Task: estimate the RPBE//rev-vdW-DF2 result for the elementary step AlH(CH₃)₂* + IrF₆* → AlH(CH₃)₂F* + IrF₅* on Al/Ir-terminated IrAl(110) (remark: this method puts whole depositions too far uphill; a bond is so stretched that an adsorbate may be little more than its pieces; the surface itself rearranges).
Answer: surface reaction energy ΔE, each adsorbate in its own cell -3.05 eV

Task: estimate the PBE0-D3(BJ) result for gaseous InHF2.
Answer: In-H bond length (central atom to ligand) 1.682 Å, In-F bond length (central atom to ligand) 1.935 Å, q_IAO of the central In 1.37 e and Q_Bader of the central In 1.69 e